charge-compensated Sc-doped tetragonal ZrO₂ (P42/nmc) with Sc on 6.25% of cation sites and vacancies on 1.56% of O sites, -3% biaxial strain relative to the polar phase's (001) plane, lowest-energy orientation for this phase, one Zr₃₀Sc₂O₆₃ SQS cell | PBEsol (remark: not checked against measurements) | shortest lattice parameter of the pseudocubic cell 4.898 Å | middle pseudocubic lattice parameter 5.089 Å | longest pseudocubic axis 5.196 Å
interstitial H in amorphous InGaZnO4 (cooled at 3 K/ps), 168-atom sample no. 5, Fermi level at the conduction band minimum, against ½H2 | HISS (remark: a learned potential made the glass; the activation energy is too high, to judge by measurements) | formation plus migration energy for long-range diffusion, from the lowest-energy site, charge state +1 0.73 eV
hexagonal La2O3 [P-3m1], Si on O's site, on the 2d site with 4 La + 3 O neighbours at a mean 2.60 Å | r2SCAN with HSE06 band edges (remark: a further charge may be stable) | highest stable defect charge state 6 e | minimum stable charge state -2 e
amorphous multicomponent oxide with In, Ga and Zn cations in a mole ratio of 2:1:2, O atom (bonded to 2 Ga and 1 Zn; 2.77 Å from the defect) at an O vacancy holding one H (charge -1; as H on metal; the missing O was bonded to 2 Ga and 1 Zn; nearest metals Zn at 1.7 Å, Ga at 1.8 Å, Ga at 2.6 Å, Zn at 2.9 Å and In at 3.2 Å) | HSE06 on r2SCAN geometries (remark: such values missed their lab check; a learned potential made the glass; it may ionize in a larger cell; metals trap two of the electrons, and in HSE06 such forms are almost never as stable as charge +1; includes a lasting rearrangement of the glass) | electric quadrupole coupling constant C_Q of the O-17 nucleus 4.92 MHz
monoclinic Bi₂Rh [P2₁/c, monoclinic], at the r2SCAN equilibrium geometry, lattice constants ordered b < a < c | PBEsol | ρλ (constant λ, from direction-averaged σ) 48.1 ×10⁻¹⁶ Ω m²
gas-phase ligand exchange Pt(CH3)2(cod) + AlH3 → PtH(CH3)(cod) + AlH2(CH3), cod: 1,5-cyclooctadiene | r2SCAN-D4 on a saddle from the learned potential OrbMol-v2 (remark: not checked against measurements; DFT didn't confirm this saddle) | relative electronic energy of the singlet TS for step 2 of 2 (separated reactants taken as zero) -90.2 kJ mol⁻¹
the reaction NH* + O* → OH* + N* on Ru(0001) | RPBE//rev-vdW-DF2 | transition-state energy relative to the separately adsorbed reactants 1.67 eV
orthorhombic LaNb₂O₇Rb₂ [Cmcm, orthorhombic], r2SCAN-relaxed structure, c < b < a | LAK + Boltzmann transport with a constant mean free path (remark: not checked against measurements) | [ρ(B) − ρ(0)]/ρ(0) (orbital, B ⊥ J, mean of three axes, Bλ = 100 T nm) 0.51 % | [ρ(B) − ρ(0)]/ρ(0) (orbital, B ⊥ J, mean of three axes, Bλ = 1000 T nm) 30 % | longitudinal orbital magnetoresistance Δρ/ρ at Bℓ = 100 T nm, averaged over three axes 0.73 % | longitudinal orbital magnetoresistance Δρ/ρ at Bℓ = 1000 T nm, averaged over three axes 17 %
amorphous In-Ga oxide (In:Ga = 1:5), Ga atom (neighbours O at 1.85, 1.89 and 1.90 Å; H at 1.66 Å; nearest metal Ga at 2.75 Å; 1.66 Å from the defect) at an O vacancy holding one H (charge 0; as H on metal; the missing O was bonded to 3 Ga; nearest metals Ga at 1.8 Å, Ga at 1.9 Å, Ga at 2.2 Å, Ga at 3.3 Å and In at 3.9 Å) | LAK on r2SCAN geometries (remark: a learned potential made the glass; the structure isn't a minimum in HSE06; this form is never the stable one in HSE06) | s-like net spin within the atom's PAW radius 0.010 electrons | p component of the local spin magnetization in the PAW sphere 0.016 electrons | nd↑ − nd↓ in the atom's PAW sphere 0.009 electrons
unsupported 5-cation-layer Hf₀.₅Zr₀.₅O₂ (1̄11) slab cleaved from the monoclinic P21/c phase, cations ordered in alternating Hf and Zr planes, 2 H₂O per surface, in-plane cell area 44 Å² | r2SCAN on r2SCAN+rVV10 geometries (remark: the same calculation in r2SCAN+rVV10 missed its lab check) | γ_surf (mean of both faces, relative to the crystal and free H2O at 0 K) 0.21 J/m² | ΔE per adsorbed H₂O with respect to the clean film (negative when adsorption is favored) -1.351 eV
free-standing 2H-WSe₂ monolayer with Hf at the W site | HSE06 | lowest-energy charge state for a mid-gap Fermi level -1 e | most positive thermodynamically stable charge 0.00 e | lowest stable charge state -2 e
cubic cobalt disilicide (CoSi₂) [Fm3̄m, cubic], interstitial S atom | r2SCAN (remark: not checked against measurements) | defect formation energy relative to the lowest-energy S site at the Co-rich limit where a native defect becomes spontaneous 3.21 eV | defect formation energy relative to the lowest-energy S site at the Si-rich limit where a native defect becomes spontaneous 3.44 eV | formation energy above that of the most favorable S site, for chemical potentials at the middle of their allowed range 2.98 eV
an isolated pair of neutral Rb and In atoms, lowest electronic state found, relative to the separate atoms | scalar-relativistic LDA (remark: not checked against measurements) | interatomic potential energy U(r) at r = 2.2 Å 2.480 eV | interatomic potential energy U(r) at r = 2.4 Å 1.011 eV | interatomic potential energy U(r) at r = 2.6 Å 0.253 eV | interatomic potential energy U(r) at r = 2.8 Å -0.190 eV | interatomic potential energy U(r) at r = 3 Å -0.526 eV
tin at a Σ5 coincidence-site-lattice symmetric tilt boundary in fcc Rh, (310) plane and [001] tilt axis, substitutional at Rh site, 4.38 solute atoms/nm² | r2SCAN + Landauer transport (remark: this method missed its lab check on pure metals' clean boundaries; the solute changed the boundary's structure; may not be converged) | segregation-induced change in GB specific resistance 0.108 fΩ m² | resistance-area product 0.632 fΩ m² | average reflection probability R 59.9 % | Landauer conductance per unit area 0.9477 ×10¹⁵ S/m²
isolated slab with 6 metal-atom layers built from bulk P42/nmc HfO₂ in the (110) orientation, clean surfaces, relaxed under symmetry constraints at biaxial strain ε = +1.5%, indices of the 3.6 × 3.6 × 5.2 Å bulk cell | r2SCAN+rVV10 (remark: not checked against measurements; keeps its phase only while its symmetry is held) | γ_surf (mean of both faces, relative to the equally strained crystal) 2.38 J/m² | relative energy (unstrained monoclinic P21/c bulk taken as zero) 811.2 meV per cation | relative energy (vs. this slab's lowest-energy structure found) 202 meV per cation | magnitude of the vacuum-level offset between the two faces 0.00 eV
silicon (Si), Pt on a lattice site paired with an interstitial C atom, charge -1, spin 1/2, about Cs symmetry, nucleus: Si with 4 Si at 2.34 to 2.36 Å, 5.27 Å from the atom with the most spin, mean of 2 alike | HSE06 | atomic spin population (Voronoi partitioning) 0.013 electrons | spin-up minus spin-down s occupation in the atom's PAW sphere 0.002 electrons | integrated p spin density inside the atomic PAW sphere 0.004 electrons
bare Co(0001), MoO2Cl2 adsorbed on a full inhibitor layer of (dimethylamino)trimethylsilane (bound by SiMe3(NMe2) → SiC5H14N* + ½ H2; 2.0 per nm²), less one molecule per cell,, 1.47 nm² cell | transition-state theory on optB88-vdW//r2SCAN+rVV10 (remark: not checked against measurements; with estimated vibrations) | molecular desorption activation energy from the local Arrhenius slope at 400 °C 2.45 eV | log10[k_des,mol (s⁻¹)] at 250 °C -6.4 | log10[k_des,mol (s⁻¹)] at 400 °C -1.1 | log10[k_des,mol (s⁻¹)] at 550 °C 2.2
the reaction MoO2Cl2* + H* → MoO2Cl* + HCl* on Si-terminated Mo3Si(110) | optB88-vdW//rev-vdW-DF2 (remark: the same calculation in rev-vdW-DF2 missed its lab check) | transition-state energy relative to the separately adsorbed reactants 1.18 eV
hydroxylated monoclinic ZrO2(-111), with 4.5 bridging OH per nm², reaction O-H* + (O)2Zr(C5H5)(NMe2)* → (O)3Zr(C5H5)* + HNMe2 (later ligand exchange; following O-H* + ZrCp(NMe2)3 → O-Zr(C5H5)(NMe2)2* + HNMe2 and then O-H* + O-Zr(C5H5)(NMe2)2* → (O)2Zr(C5H5)(NMe2)* + HNMe2; the grafted Zr is bonded to three O of the surface), 1.33 nm² cell | r2SCAN+rVV10 | transition-state interatomic distance of the H–N bond made in the reaction 1.43 Å | TS bond length of the O–H bond that is cleaved 1.16 Å | transition-state interatomic distance of the Zr–N bond broken in the reaction, smaller of two values 2.39 Å | TS bond length of the longer of the two Zr–N bonds that are cleaved 3.41 Å | lower bound on ν_imag at the transition state 816 cm-1
individual F atom on a defect-free, free-standing trigonal prismatic (1H) WS₂ monolayer | RPBE-D3(0) on r2SCAN+rVV10 geometries (remark: r2SCAN+rVV10 missed the one such barrier measured; partly strain, at r2SCAN+rVV10's lattice constant) | relative energy ΔE at the permeation TS (vs. free atom) 2.52 eV | energy relative to ½ F2 (at the transition state for passing through) 3.50 eV
gaseous PtBr4, name: platinum tetrabromide | binary-encounter-Bethe (BEB) theory on Hartree-Fock orbitals with an ωB97M-V threshold (remark: not checked against measurements; Hartree-Fock's electronic state may differ from DFT's; a ground state's spin is unsure) | electron-impact total ionization cross section (TICS) at 10 eV 0.0639 Å² | electron-impact total ionization cross section (TICS) at 12 eV 0.919 Å² | electron-impact total ionization cross section (TICS) at 15 eV 3.77 Å² | electron-impact total ionization cross section (TICS) at 20 eV 8.60 Å² | electron-impact total ionization cross section (TICS) at 30 eV 14.7 Å² | electron-impact total ionization cross section (TICS) at 50 eV 19.2 Å²
Cl-terminated Si(001)-(2×1), reaction BH3(g) + Cl* → BH2* + HCl(g) (exchange with a surface group; the two bonds swap partners) at a surface Ge atom next to Si, simulation box cross-sectional area: 2.36 nm2 | HSE06-D3(BJ)//r2SCAN+rVV10 with a ωB97M-V cluster correction (remark: not checked against measurements) | activation energy from the adsorbed state 2.01 eV | ΔE‡ relative to separated reactants 1.75 eV | backward activation energy from the adsorbed product complex 1.70 eV | overall barrier height including desorption, max(Ej − Ei) over all states i and later states j 2.01 eV
aqueous species MoO₂(C₄H₄O₆)(OH)(H₂O)⁻, distorted octahedral, singlet, ligand bound by 1 alcohol O and 1 carboxyl O, protonated at alcohol O and carboxyl O; ligand, in any protonation state: L-tartrate | B3LYP-D4/C-PCM with no outer waters | bond length from Mo to the ligand's alcohol O 1.955 Å | Mo–O_carboxyl bond distance 2.240 Å | Mo–O(oxo) bond distance 1.714 Å | Mo–O(hydroxide) bond distance 1.928 Å | d(Mo–OH2) 2.426 Å
indium(III) phosphide (InP), As on the P site, neutral charge state, defect density 1×10²⁰ cm⁻³ | r2SCAN + T-matrix and Boltzmann transport (remark: this method missed its lab check) | mean phonon-defect scattering rate at 0.5 THz (mass perturbation only) 0.0076 ns⁻¹ | mean phonon-defect scattering rate at 1 THz (mass perturbation only) 0.17 ns⁻¹ | mean phonon-defect scattering rate at 1.5 THz (mass perturbation only) 2.1 ns⁻¹ | mean phonon-defect scattering rate at 2 THz (mass perturbation only) 6.0 ns⁻¹ | mean phonon-defect scattering rate at 3 THz (mass perturbation only) 2.7 ns⁻¹
cubic zirconium mononitride (ZrN) [Fm3̄m, cubic], Ni on the Zr site | RPBE on r2SCAN geometries (remark: not checked against measurements) | E_sol(Ni), μ_Ni = E_bulk(Ni), μ_Zr = E_bulk(Zr) 3.51 eV
Sn-alloyed polar Pca2₁ HfO₂ with Sn on 6.25% of cation sites, (111) growth plane, +2% biaxial strain, disorder represented by a single quasi-random Hf₃₀Sn₂O₆₄ supercell | PBEsol (remark: not checked against measurements) | mean static relative permittivity at constant strain 24.7 | εzz^S (static, z along the film normal) 22.6 | mean optical dielectric constant 5.12 | εaa(0) at fixed strain, a being the long axis 20.4 | static dielectric constant along b at fixed strain 27.2 | static dielectric constant along the polar c axis at fixed strain 26.5
amorphous SiO2 with 4.1 OH per nm², trichloro(propyl)silane adsorbed, 1.45 nm² cell | r2SCAN+rVV10 (remark: one patch of a glass that a learned potential made; the slab has a lower form) | adsorption-induced dipole moment per cell, positive if its positive end points away from the surface -0.23 e Å | ZPE correction to the adsorption energy 0.02 eV | harmonic adsorption entropy at 250 °C and 1 bar -185 J/(mol K)
Mo(110) slab with a p(2×1) array of O adatoms in threefold-coordinated hollows (½ monolayer), C atom (in C4H9S; bonded to 3 H and C) of reacted BuSH (split into C4H9S (on Mo) and H (on Mo)), areal coverage of 0.89 per square nanometer | r2SCAN ΔSCF on r2SCAN+rVV10 geometries (remark: not checked against measurements; other products may be lower) | initial-state part of the C 1s shift (relative to C bonded to 3 H and C in gaseous BuSH, after adding the adsorbate-free surface's work function) 0.53 eV
F-decorated O vacancy near the interface of amorphous HfO₂ on amorphous InGaZn₄O₇, 0.1 Å into the a-InGaZn₄O₇ from interface 2 | r2SCAN (remark: one site in one model; a lower structure may be missing; not checked against measurements) | fluorine binding energy (positive when bound, relative to the free atom) for EF at the top of the valence band of amorphous InGaZn₄O₇ 3.81 eV | detachment energy of fluorine as a free atom when the Fermi level lies at midgap of amorphous InGaZn₄O₇ 4.48 eV | dissociation energy for release of a free F atom, EF = E_CBM of a-InGaZn₄O₇ 5.14 eV
N_i at the C54-TiSi₂(001)/TiN(111) CSL interface (Ti-terminated TiN), 1 solute per 1.38 nm², 7:19 surface-cell coincidence, twist 4.2°, TiN strain -3.1% and -3.6%, axes set so that a < b < c | RPBE (remark: the same calculation in r2SCAN missed its lab check; an idealized interface, with no sites tried inside the TiN; the host has moments that may be an artifact; the interface was relaxed in a higher electronic state; the conductor would break within itself first) | effect of solute on work of separation, per solute atom, Rice-Wang (positive = cohesion-enhancing, negative = embrittling), TiN-side fracture surface carrying the solute -0.89 eV
bare Cu(111), reaction HfCl4 → HfCl3* + Cl* at a full inhibitor layer of acetylacetone (enol) (bound by Hacac → C5H7O2* + ½ H2; 2.7 per nm²), less one molecule per cell,, 1.48 nm² cell, gas at 10 Pa | transition-state theory on optB88-vdW//r2SCAN+rVV10 (remark: not checked against measurements; its electronic state is in doubt; the product can fall back, so it assumes a further step that takes 1 s; with estimated vibrations) | log10 of the site-normalized net reaction rate in s⁻¹ at 150 °C, with competing channels neglected -10.8 | log10 of the site-normalized net reaction rate in s⁻¹ at 250 °C, with competing channels neglected -8.5 | log10 of the site-normalized net reaction rate in s⁻¹ at 350 °C, with competing channels neglected -7.0
bare TiN(100), reaction [C4H9O3P]H* + MoCl5 → [C4H9O3P]MoCl4* + HCl at a full inhibitor layer of butylphosphonic acid (bound by BuPO3H2 → PC4H10O3* + ½ H2; 5.6 per nm²), less one molecule per cell,, 1.78 nm² cell | r2SCAN+rVV10 (remark: an unconfirmed saddle) | QTAIM charge of the reacting O atom at the transition state -1.47 e | QTAIM charge of the reacting H atom at the transition state 0.41 e | QTAIM charge of the reacting Mo atom at the transition state 1.86 e | QTAIM charge of the reacting Cl atom at the transition state -0.40 e